Simulation summary

formula  space group  case  functional  remark  result
MnFe$_{2}$In intermetallic  #123  -  LDA  -  incompressibility 163 GPa
Sc$_{4}$Au$_{3}$Zn intermetallic  #123  -  r²SCAN  -  formation energy from the elements -0.78 eV atom⁻¹
Ba2PtAl  R3m  -  HSE  -  cell volume per atom 38.9 Å³ per atom
AlNF  #12  -  TASK  -  hole eff. mass (directional harmonic avg.) 0.364 m_e
Ca$_{4}$As$_{2}$ClI  #166  R-3m ordered phase, 20% dissimilar pairs  MACE-MPA-0 (machine-learned potential)  -  cell volume per atom 30.4 Å³ per atom
Mg2HgZnSeTe3  Amm2  -  vdW-DF-C09  doubtful: it includes the strain energy of another functional's geometry  energy relative to the ordered Pmm2 structure -20.71 meV atom⁻¹
ScAlO3  R-3  -  GGA-PBEsol  -  formation energy from the elements -3.32 eV atom⁻¹
Co$_{9}$B$_{2}$Ge$_{4}$  #121  uniaxial [001] strain of +1.5%  r²SCAN  -  cell volume per atom 10.8 Å³ per atom
Ti$_{6}$C$_{5}$Se  #12  -  AM05  -  calculated energy gap 0.00 eV
lead tin zinc telluride (PbSnZn$_{2}$Te$_{4}$)  #12  -  MACE-MPA-0 (machine-learned potential)  doubtful: it relaxed to a cell whose proportions differ from the given one's by over 8%; without LO-TO splitting  highest optical phonon frequency at Γ 127 cm⁻¹
Mg$_{4}$SSe$_{2}$Te  #39  -  GGA-PBEsol  -  cell volume per atom 26.8 Å³ per atom
Fe6InSi  R-3m  on the lattice of Fe6AlSi  GGA-PBEsol  -  calculated energy gap 0.00 eV
YZr$_{8}$ intermetallic  #191  at the lattice parameters of ScZr$_{8}$  r2SCAN+SOC  -  density of states within about 0.2 eV of the Fermi energy 0.628 states/eV per atom
SnPd$_{3}$SSe$_{4}$  #156  -  rev-vdW-DF2  -  cell volume per atom 19.9 Å³ per atom
Mg$_{3}$Y$_{4}$Ag intermetallic  #123  (110)-plane biaxial strain: -0.5%  GGA-PBEsol  -  density of states within about 0.2 eV of the Fermi energy 1.065 states/eV per atom; strain energy per atom 0.448 meV atom⁻¹; average in-plane normal stress (+ tensile, − compressive) -0.527 GPa
Sr2RuCuZn6  C2/m  -  r²SCAN  -  shortest bond length from Sr to its first coordination sphere 3.355 Å; d$_{max}$ from Sr to its first coordination shell 4.276 Å
Ba2RhPdSn4  Amm2  -1.5% biaxial strain in the (100) plane  SevenNet-0 (machine-learned potential)  doubtful: it relaxed to a cell whose proportions differ from the given one's by over 8%  cell volume per atom 27.4 Å³ per atom
Al$_{6}$Sr$_{4}$O$_{12}$Te sodalite  -  -  GGA-PBEsol  doubtful  hole eff. mass (directional harmonic avg.) 4.188 m_e
HgZn$_{2}$S$_{2}$Te  #119  at a pressure of 3 GPa  MACE-MPA-0+D3(BJ) (machine-learned potential)  -  cell volume per atom 23.4 Å³ per atom
Ir$_{2}$CoPt intermetallic  #99  up-up-down-down spin configuration  LDA  doubtful  E − E(parallel-spin start) 34.00 meV per Co atom
LiZn2AlSe4  I-4  -  GGA-PBEsol  without LO-TO splitting  highest optical phonon frequency at Γ 384 cm⁻¹
cesium lithium mercury fluoride (CsLiHgF$_{6}$)  #163  -  mTASK  -  density of states within about 0.4 eV of the Fermi energy 0.609 states/eV per atom
HfFe$_{4}$Zr intermetallic  #216  uniaxial [001] strain of -1%  GGA-PBEsol  -  calculated energy gap 0.00 eV
PtSi$_{2}$O$_{4}$  #14  uniaxial [100] strain of -2%  rev-vdW-DF2  -  cell volume per atom 10.6 Å³ per atom